Task: estimate the r²SCAN result for β-Ga2O3(-201) contacted by Rh2Sn.
Answer: interfacial energy 1.36 J/m²

Q: What does r2SCAN+rVV10 give for I41md NbP(101) on P3121 BaZnO2(10-10)?
A: The shortest interfacial contact distance is 1.94 Å and the interface dipole potential step ΔV is 2.62 eV.

Task: estimate the HSE06 + spin-orbit coupling result for an In0.0625Al0.6875Ga0.25As0.75Sb0.25/In0.25Al0.375Ga0.375As heterostructure on InP(001).
Answer: conduction band lineup (second layer measured from the first layer) -0.414 eV, valence band lineup (first layer measured from the second layer) 0.075 eV, computed band gap Eg of the first layer 1.525 eV and computed band gap Eg of the second layer 1.185 eV

Q: What does r2SCAN+rVV10 give for YN(100) [Fm-3m] on a Sr3SiO(100) [Pnma] substrate?
A: The work per unit area to separate the interface into two free surfaces is 0.57 J/m², the shortest interfacial contact distance is 2.70 Å and the interface dipole potential step ΔV is 0.59 eV.

Q: What does r2SCAN+rVV10 with HSE06 band edges give for Fm-3m Ir(111) on Pnma Sr3SiO(100) (remark: this method failed a lab check: a barrier's change between two metals on one substrate)?
A: The n-type Schottky barrier is 0.74 eV and the p-type Schottky barrier is -0.06 eV.

Q: What does r2SCAN+rVV10 give for the Mo(100)–single-layer SnSe interface (remark: the sheet didn't stay whole)?
A: The unrelaxed W_sep is 4.202 J/m², the interfacial separation d_int is 1.874 Å, the work function Φ of the contact is 3.912 eV and the change in vacuum level upon adsorption of the 2D material is 0.357 eV.

Task: estimate the r²SCAN result for In in place of Si at the interface of Ag(111) on Si(111) (1.95×10¹⁴ per cm²) (remark: another sort of site lies lower; a lone dopant may differ; an idealized interface; this method failed its lab check).
Answer: E(impurity at interface) − E(impurity in bulk Si) -0.61 eV and electron barrier change due to interface doping, ΦBn(doped) − ΦBn(clean) -0.05 eV

Q: What does r2SCAN+rVV10 with HSE06 band edges give for Im-3m Cr(100) on F-43m InSb(100) (remark: this method failed a lab check: a barrier's change between two metals on one substrate)?
A: The n-type Schottky barrier is -0.29 eV and the p-type Schottky barrier is 0.38 eV.

Q: What does r²SCAN give for ErBi on Si(110)?
A: The interfacial energy is 0.88 J/m².

Q: What does r2SCAN+rVV10 with HSE06 band edges give for I4/mcm W2B(001) on Fm-3m CaF2(110) (remark: this method failed a lab check: a barrier's change between two metals on one substrate)?
A: The n-type Schottky barrier is 3.21 eV and the p-type Schottky barrier is 6.28 eV.

Q: What does r²SCAN give for Si(100) contacted by ZrRh3?
A: The interfacial energy is -1.32 J/m².

Task: estimate the r²SCAN result for SiO2(amorphous)/HfO2(largely crystalline) with a layer of 75% Be–25% Li mixed oxide (remark: a learned potential made the glass).
Answer: Vt shift -0.210 V, thickness increase 1.069 Å and ΔE per cation vs. crystalline oxide 0.191 eV

Q: What does r2SCAN+rVV10 with HSE06 band edges give for the LaSb(100) [Fm-3m]/NdOBr(001) [P4/nmm] contact (remark: this method failed a lab check: a barrier's change between two metals on one substrate; 4f levels left out)?
A: The n-type Schottky barrier is 1.39 eV and the p-type Schottky barrier is 4.10 eV.

Q: What does r2SCAN+rVV10 give for LaAlO3(11−20) covered by Ni(111) (remark: this method failed a lab check: a work of adhesion's change between two substrates)?
A: The reversible work per unit area to separate the interface into two free surfaces is 1.46 J/m², the effective work of adhesion min(W_sep, 2γ_metal) is 1.46 J/m² and the contact angle θ is 114 degrees.

Q: What does r2SCAN+rVV10 give for Pt2Si(112) covered by Ni(001) (remark: this method failed its lab check)?
A: The reversible work per unit area to separate the interface into two free surfaces is 3.78 J/m², the effective work of adhesion min(W_sep, 2γ_metal) is 3.78 J/m² and the contact angle θ is 73 degrees.

Q: What does r2SCAN+rVV10 with HSE06 band edges give for P4/nmm TmOI(001) on Fd-3m MgSc2S4(100) (remark: 4f levels left out)?
A: The valence band lineup (film measured from the substrate) is 1.22 eV and the conduction band lineup (film measured from the substrate) is 2.63 eV.

Q: What does r2SCAN+rVV10 give for Cr2AlC(10-10) [P63/mmc] on an AlAs(110) [F-43m] substrate?
A: The shortest interfacial contact distance is 2.47 Å and the interface dipole potential step ΔV is 0.11 eV.

Q: What does r2SCAN with HSE06 band edges give for crystalline Au3Ta on amorphous HfO2 (remark: a learned potential made the glass; doubtful)?
A: The p-type Schottky barrier is 3.585 eV.

Task: estimate the r²SCAN result for BeTe(001) contacted by C49-TiSi2.
Answer: interfacial energy 0.53 J/m²

Task: estimate the r2SCAN+rVV10 with HSE06 band edges result for YCuS2(100) [Pnma] on an InGaSb2(001) [P-4m2] [zincblende (100)] substrate.
Answer: valence band lineup (film measured from the substrate) -1.87 eV and conduction band lineup (film measured from the substrate) 0.67 eV

Task: estimate the r²SCAN result for Ge(110) contacted by LaPd3.
Answer: interfacial energy 0.08 J/m²

Q: What does r2SCAN+rVV10 give for RuO2(110) covered by NiAl(110)?
A: The equilibrium interface separation deq is 1.10 Å.

Q: What does r2SCAN+rVV10 with HSE06 band edges give for Ca2Si(001) [Pnma] on a Nd2O2Te(101) [I4/mmm] substrate (remark: 4f levels left out)?
A: The valence band lineup (film measured from the substrate) is 2.01 eV and the conduction band lineup (film measured from the substrate) is 0.52 eV.

Task: estimate the r2SCAN+rVV10 result for monolayer α-In2Se3 (tetrahedral In down) on TiSe2.
Answer: unrelaxed W_sep 0.234 J/m², interfacial separation d_int 3.408 Å, work function Φ of the contact 5.528 eV and change in vacuum level upon adsorption of the 2D material 1.082 eV